Calculated properties

| compound | case | theory | remark | ¹⁷O quadrupolar coupling constant C_Q [MHz] | electric-field-gradient (EFG) asymmetry η |
|---|---|---|---|---|---|
| amorphous In-Ga-Zn oxide (In:Ga:Zn = 2:1:3) | O atom (neighbours Zn at 1.94 Å (which has 4 O), Zn at 1.97 Å (4 O), In at 2.08 Å (5 O), Zn at 2.47 Å (5 O); 3.86 Å from the defect) at an O vacancy (charge +2; the missing O was bonded to 1 In and 3 Zn; nearest metals Zn at 1.9 Å, Zn at 2.1 Å, In at 2.5 Å, Zn at 2.6 Å and Zn at 3.1 Å) | r2SCAN | such values missed their lab check; a learned potential made the glass | 4.41 | 0.68 |
| a-Ga-Zn-O (cation ratio Ga:Zn = 1:1) | O atom (bonded to 2 Ga and 1 Zn; 2.49 Å from the defect) at an O vacancy holding one H (charge -1; as H on metal; the missing O was bonded to 2 Ga and 1 Zn; nearest metals Zn at 1.7 Å, Ga at 1.9 Å, Zn at 2.5 Å, Zn at 3.0 Å and Ga at 3.1 Å) | r2SCAN | such values missed their lab check; a learned potential made the glass; metals trap two of the electrons; includes a lasting rearrangement of the glass | 4.52 | 0.61 |